At the PBEsol ΔSCF on r2SCAN+rVV10 geometries level, a Si atom (bonded to 4 F, and to O of the surface) of intact adsorbed SiF4 on a-Al2O3 (7.2 F/nm²) (coverage 0.90 per nm²) (remark: not checked against measurements; one small patch, and a learned potential made the glass; the surface is metastable, as it has a lower form; at best metastable, as a reacted form is lower; a bond of the surface opens) shows an E_B(Si 2p3/2) − E_B(Si 2p3/2 of Si bonded to 4 F in gas-phase SiF4) of -0.85 eV.
According to PBEsol ΔSCF on r2SCAN+rVV10 geometries, a Si atom (bonded to O and 3 C) of intact adsorbed SiMe3(OMe) on amorphous SiO2 after drying, with 1.4 free OH/nm² and exposed, strained Si centers (coverage 0.69 per nm²) (remark: not checked against measurements; one small patch, and a learned potential made the glass; the surface is metastable, as it has a lower form) has a core-level Si 2p3/2 binding-energy shift (relative to Si bonded to O and 3 C in gaseous SiMe3(OMe)) of 1.45 eV.
According to PBEsol ΔSCF on r2SCAN+rVV10 geometries, a Si atom (bonded to 4 C) of intact adsorbed SiMe4 on p(2×2)-O/Ir(111) (0.25 ML, fcc hollow) (coverage 0.98 per nm²) (remark: not checked against measurements) has a core-level Si 2p3/2 binding-energy shift (relative to Si bonded to 4 C in gaseous SiMe4, after adding the adsorbate-free surface's work function) of -0.37 eV.
At the HSE06 ΔSCF on r2SCAN+rVV10 geometries level, a Si atom (bonded to 2 N and 2 C) of intact adsorbed SiMe2(NMe2)2 on amorphous HfO2 surface at a coverage of 6.7 OH per nm² (coverage 0.84 per nm²) (remark: not checked against measurements; one small patch, and a learned potential made the glass) shows a change in Si 2p3/2 binding energy from that of Si bonded to 2 N and 2 C in bis(dimethylamino)dimethylsilane (BDMADMS) vapour of -0.35 eV.